DFT results

formula; space group; theory; hole effective mass (harmonic mean over directions) [mₑ]
InSc3O6; Cm; mBJ; 2.977